Simulation summary

At the PET-OMat-S (machine-learned potential) level, PdGaSn (space group R3m) shows a volume per atom of 20 A^3/atom.
At the DD-RSH-CAM level, C$_7$H$_5$Br$_2$NO$_2$ (space group No. 2) (at 2 GPa) shows a computed E$_{gap}$ of 4.8 eV.
At the PET-OMat-S+D3(BJ) (machine-learned potential) level, ordered GaTe$_{0.625}$Se$_{0.375}$ (space group No. 6) (Pm atomic arrangement with 36% mixed pairs) (remark: without LO-TO splitting) shows a highest Γ-point phonon frequency of 285 1/cm.
According to MACE-MPA-0 (machine-learned potential), the magnesium vanadium bromide MgVBr$_6$ (space group No. 148) (-1.5% (0001) biaxial strain) has an E(ε) − E(0) of 1.305 meV atom⁻¹ and an average in-plane stress (tensile positive) of -0.521 GPa.